Calculated properties

We ran DFT (LDA) on tetragonal SnBaO₂ [P4mm, no. 99] (remark: doubtful) and found that its hole mass (harmonic mean over directions) is 0.897 m_e.
When a sheet of Ge4SSeTe2 (+1.6% biaxial strain in its plane) is calculated with HSE06@PBE, the electron affinity is 3.54 eV.
When CoAg [R-3m] is calculated with DFT-PBE, the density is 9.516 g/cm³, the mean distance to the nearest neighbour is 2.710 Å, the lattice constant a is 2.710 Å, the lattice constant c is 13.73 Å and the shortest distance from Ag to another atom is 2.710 Å.
When tetragonal MoTaN [P4/nmm, no. 129] (biaxial ε_∥ = -0.75%, (110) plane) is calculated with DFT (r2SCAN), the lattice constant a is 3.075 Å, the lattice constant c is 7.777 Å, the density is 13.14 g/cm³, the mean distance to the nearest neighbour is 2.183 Å, the shortest distance from Ta to its first shell of neighbours is 2.188 Å and the longest distance from Ta to its first shell of neighbours is 2.252 Å. Measurements on unstrained MoTaN (Z phase, filled θ-CuTi type, P4/nmm) find a = 3.081, c = 7.8 Å.
We ran DFT-PBE on monoclinic Ge₂Si [C2/m, no. 12] and found that its theoretical smallest direct gap is 0.723 eV.
When an ultrathin sheet of WSSe is calculated with Stillinger-Weber (force field) (remark: without LO-TO splitting), the highest zone-center phonon frequency is 483 cm-1.
We ran DFT (LDA) on trigonal ordered In₀.₅Al₀.₅N [P3m1, no. 156] and found that its volume is 12.6 Å³/atom.
We ran r2SCAN+D3(BJ) on In2TeP [Imma] (at 2 GPa) and found that its longest distance from P to its first shell of neighbours is 2.679 Å and its change in volume is -5.675 %.